## CH3CH2CH2CH3(ads) → CH3CH2CH2CH2(ads) + H(ads) on C54-TiSi2(131) (Si/Ti termination, a < b < c)
r²SCAN+rVV10//rev-vdW-DF2 results
remark: not checked against measurements
reaction energy with each species adsorbed separately: 0.22 eV

## a-Nb2O5, reaction Nb-O + HCl → Nb-Cl + H-O of one molecule with one Nb-O bond, at one 2.09 Å bond picked for a low transition state, with the attacked Nb bonded to 5 O, and the leaving O to 2 Nb at an angle of 127° to the bond
rev-vdW-DF2 on r²SCAN+rVV10 geometries results
remark: the same calculation in r2SCAN+rVV10 missed its lab check on reaction energies; a learned potential made the glass; other bonds change too; the search is unsure in glasses with a metal; the molecule falls apart with no barrier; the attacked bond doesn't fully break
overall reaction energy from the free gas molecule and guest-free glass to the product (negative if downhill): -1.06 eV

## a-MgAl2O4, reaction Al-O + HF → Al-F + H-O of one molecule with one Al-O bond, at one 1.74 Å bond picked as typical, with the attacked Al bonded to 4 O, and the leaving O to 2 Al and 1 Mg at angles of 94° and 122° to the bond
r²SCAN+rVV10 results
remark: this method missed its lab check on reaction energies; a learned potential made the glass; other bonds change too; the search is unsure in glasses with a metal; the molecule falls apart with no barrier; the attacked bond doesn't fully break; includes a lasting rearrangement of the glass
overall reaction energy from the free gas molecule and guest-free glass to the product (negative if downhill): -0.37 eV

## the reaction HCOOH* → CHOH* + O* on Mo(110) precovered with 6.2 O per nm², 1.12 nm² cell
RPBE//rev-vdW-DF2 results
remark: not checked against measurements
reaction energy with each species adsorbed separately: -0.75 eV

## the reaction CoCl2* → CoCl* + Cl* on Al/Co-terminated CoAl(110) precovered with 14.3 Al per nm², 0.91 nm² cell
rev-vdW-DF2 results
remark: this method puts whole depositions too far uphill; an adsorbed state may be short-lived; it may split as it lands; the surface itself rearranges
reaction energy with each species adsorbed separately: -0.04 eV

## reaction Cu(dmap)* + H* → Cu* + Hdmap* on Al/Cu-terminated η2-CuAl(001) (axes b < c < a), Hdmap: 1-dimethylamino-2-propanol, dmap: 1-dimethylamino-2-propoxide
r²SCAN+rVV10//rev-vdW-DF2 results
remark: this method puts whole depositions too far uphill
reaction energy with each species adsorbed separately: 1.30 eV

## β-Si3N4(0001) surface terminated with 6.0 F and 6.0 NH per nm², ligand transfer F* + Hhfac → hfac* + HF, which hands hfac to a top Si atom (originally bonded to 3 N and 1 F), 1.50 nm² cell
rev-vdW-DF2//r²SCAN+rVV10 results
remark: not checked against measurements; the product has a lower form
reaction energy ΔE = E(separated products) − E(separated reactants): 1.05 eV
desorption energy of the product molecule: 0.54 eV

## loss of one Cl atom from adsorbed Al(C2H5)Cl2 to the Al/Ru-terminated RuAl(110) surface, leaving Al(C2H5)Cl* and Cl*
RPBE//rev-vdW-DF2 results
remark: this method puts whole depositions too far uphill
reaction energy with each species adsorbed separately: 0.16 eV

## reaction Cu(hfac)(vtms)* → Cu(hfac)* + vtms* on Al/Cu-terminated θ-CuAl2(101), hfac: hexafluoroacetylacetonate, vtms: vinyltrimethylsilane, SiC5H12
rev-vdW-DF2 results
remark: this method puts whole depositions too far uphill
reaction energy with each species adsorbed separately: -0.89 eV

## the reaction Mo(N(CH3)2)2* → Mo(CH3NCH2)(N(CH3)2)* + H* on Mo/Si-terminated tetragonal MoSi2(110)
optB88-vdW//rev-vdW-DF2 results
remark: this method puts whole depositions too far uphill
reaction energy with each species adsorbed separately: 0.08 eV

## the reaction IrO(acac)* → Ir(acac)* + O* on Ir(100), acac: acetylacetonate
r²SCAN+rVV10//rev-vdW-DF2 results
remark: this method puts whole depositions too far uphill
reaction energy with each species adsorbed separately: -0.27 eV

## hydrogen-passivated germanium (001) surface with 2×1 periodicity, reaction SiH3(g) + H* → SiH4(g) (abstraction by a radical) at a surface Sn atom next to Ge, 2.56 nm² cell
rev-vdW-DF2//r²SCAN+rVV10 results
remark: not checked against measurements
net reaction energy including product desorption, from separated reactants to separated products: -1.28 eV
pre-desorption reaction energy, from separated reactants to adsorbed products: -1.48 eV
desorption energy E_des (gaseous product): 0.20 eV